{"formula": "Be3Ni8Mn2Th4Si3As4N4", "sg": "I4/mmm", "xc": "r2SCAN meta-GGA", "bulk modulus K [GPa]": 114}
{"formula": "Al3B", "sg": "P-3m1", "xc": "r2SCAN meta-GGA", "net magnetic moment μ [μ_B/atom]": 0.0}
{"formula": "Rh2WO6", "sg": "P-31m", "xc": "r2SCANh", "computed band-gap energy [eV]": 0.9}
{"formula": "Au2Ag6Te3S", "sg": "R32", "xc": "HSE06 hybrid DFT", "computed smallest direct gap [eV]": 0.75}
{"formula": "SnAlInO4", "sg": "P21/c", "xc": "r2SCAN+rVV10", "theoretical density [g/cc]": 5.99, "energy above the convex hull of competing phases [meV per atom]": 106, "E_coh [eV/atom]": 5.23}
{"formula": "AlAgSr", "sg": "P63/mmc", "xc": "r2SCAN meta-GGA", "highest magnetic moment on any atom [μB]": 0.08, "μ_0M_s [T]": 0.00, "absolute spin polarisation at the Fermi level [%]": 0.00, "min(E_non-FM) − EFM [meV per magnetic atom]": -16}
{"formula": "HgAg5Ti", "sg": "P4mm", "xc": "r2SCAN meta-GGA", "remark": "the magnetic order is undecided", "net magnetic moment μ [μ_B/atom]": 0.1}
{"formula": "BeWMoN4", "sg": "R3m", "xc": "r2SCAN meta-GGA", "E_f [eV/atom]": -0.7}
{"formula": "Cs4Cd5PdS8", "sg": "C2", "xc": "r2SCAN+rVV10", "mean atomic volume [A^3/atom]": 29}
{"formula": "MgSO4 (magnesium sulfate)", "sg": "Cmcm", "xc": "r2SCAN+rVV10", "E_f [eV/atom]": -2.2, "expt.": "formation enthalpy -1284.9 kJ/mol, or -2.2195 eV/atom (298 K)"}
{"formula": "Cr2WV", "sg": "Cmmm", "xc": "r2SCAN meta-GGA", "highest magnetic moment on any atom [μB]": 1.86, "μ_0M_s [T]": 0.00, "absolute spin polarisation at the Fermi level [%]": 0.00, "min(E_non-FM) − EFM [meV per magnetic atom]": -60}
{"formula": "TlRuO4", "sg": "P42/mmc", "xc": "r2SCAN meta-GGA", "highest magnetic moment on any atom [μB]": 0.66, "μ_0M_s [T]": 0.00, "absolute spin polarisation at the Fermi level [%]": 0.00, "min(E_non-FM) − EFM [meV per magnetic atom]": -45}
{"formula": "Nb5B3", "sg": "Pnma", "xc": "r2SCAN meta-GGA", "mean atomic volume [A^3/atom]": 13}
{"formula": "Ge2NbO6", "sg": "P21/c", "xc": "r2SCAN meta-GGA", "computed smallest direct gap [eV]": 1.07}
{"formula": "RhOSe", "sg": "P-3", "xc": "r2SCAN+rVV10", "mean atomic volume [A^3/atom]": 16}
{"formula": "V2NbSe2", "sg": "I4/mmm", "xc": "r2SCAN+rVV10", "E_f [eV/atom]": -0.6}
{"formula": "MoO (molybdenum monoxide)", "sg": "R3m", "xc": "r2SCAN meta-GGA", "E_f [eV/atom]": -1.3}
{"formula": "MoTa2N", "sg": "P4/nmm", "xc": "r2SCAN meta-GGA", "mean atomic volume [A^3/atom]": 14}
{"formula": "AlBeAsTe", "sg": "R3m", "xc": "AFQMC on cohesion (with the RPA's size correction)", "auxiliary-field QMC cohesive energy E_coh [eV/atom]": 3.69, "correlation fraction of the cohesive energy (E_coh^corr/E_coh) [%]": 38}
{"formula": "VFeCaO5", "sg": "C2/c", "xc": "a study of an altermagnet's splitting in HSE06 (with r2SCAN+U's k-mesh correction)", "remark": "from a coarse k-mesh", "average altermagnetic splitting ⟨ΔE⟩ from HSE06 [eV]": 0.029}
{"formula": "wurtzite MgTe", "sg": "P63mc", "xc": "the RPA on two polymorphs", "random-phase approximation (RPA) correction to the energy with respect to the initial structure [meV per atom]": 0.0, "E_RPA − E_RPA(start) [meV per atom]": 0.0, "RPA lowering of the energy relative to the starting structure [meV per atom]": 0.0}
{"formula": "B6O", "sg": "R-3m", "xc": "diffusion Monte Carlo on cohesion (with LDA's fixed nodes)", "atomisation energy per atom calculated with diffusion QMC [eV/atom]": 6.33}
{"formula": "SrCaPd2O5", "sg": "P-1", "xc": "r2SCAN meta-GGA", "theoretical density [g/cc]": 5.30, "E_coh [eV/atom]": 4.63}
{"formula": "Pd3Ni2", "sg": "P4/mmm", "xc": "r2SCAN meta-GGA", "net magnetic moment μ [μ_B/atom]": 0.5}
{"formula": "Zn2CuRu", "sg": "I4/mmm", "xc": "r2SCAN meta-GGA", "mean atomic volume [A^3/atom]": 13}
{"formula": "WCu4O5", "sg": "I-4", "xc": "r2SCAN meta-GGA", "mean atomic volume [A^3/atom]": 14}
{"formula": "Fe2Cu2Ca2Sr2O9", "sg": "P4/mmm", "xc": "r2SCAN+U", "modulus of rigidity (G) [GPa]": 62, "E [GPa]": 162}
{"formula": "Y2Eu2Se5", "sg": "P21/c", "xc": "r2SCAN meta-GGA", "computed band-gap energy [eV]": 0.0}
{"formula": "ZnSrS2", "sg": "Pnma", "xc": "r2SCAN meta-GGA", "mean atomic volume [A^3/atom]": 23}
{"formula": "LaGa3O3", "sg": "Pmma", "xc": "r2SCAN meta-GGA", "theoretical density [g/cc]": 5.27, "energy above the convex hull of competing phases [meV per atom]": 191, "E_coh [eV/atom]": 4.92, "density of states at the Fermi energy [per eV per atom]": 0.06}
{"formula": "Ru2P2S", "sg": "P-3m1", "xc": "r2SCAN+rVV10", "theoretical density [g/cc]": 6.53, "energy above the convex hull of competing phases [meV per atom]": 360, "E_coh [eV/atom]": 5.08, "density of states at the Fermi energy [per eV per atom]": 0.06}
{"formula": "TmCuO3", "sg": "Pnma", "xc": "r2SCAN+U", "remark": "4f levels left out", "computed band-gap energy [eV]": 1.1}